amorphous InGaZnO4 of low density (5.53 g/cm³), O atom (of a hydroxyl; neighbours In at 2.13 Å (which has 6 O), In at 2.13 Å (5 O); H at 0.972 Å; 0.97 Å from the defect) at interstitial H (charge +1; as a hydroxyl; nearest metals In at 2.6 Å, In at 2.7 Å, Zn at 2.8 Å, Zn at 3.0 Å and In at 3.1 Å), 1 eV broadening, energy scale calibrated to ZnO's measured peak; r2SCAN with a full core hole (remark: not checked against measurements; a learned potential made the glass); maximum cross-section σ_max of the 1st of 2 O K-edge absorption peaks 1.69 Mb; X-ray absorption cross-section σ at the 2nd of 2 O K-edge peaks 0.88 Mb
amorphous In-Zn oxide (In:Zn = 5:1), O atom (neighbours Zn at 1.98 Å (which has 4 O), In at 2.13 Å (4 O), In at 2.14 Å (6 O), In at 2.23 Å (6 O)), defect-free, quenched sample 4, 1 eV broadening, energy scale calibrated to ZnO's measured peak; r2SCAN with a full core hole (remark: not checked against measurements; a learned potential made the glass); σ_peak of the O K-edge absorption (single peak) 1.12 Mb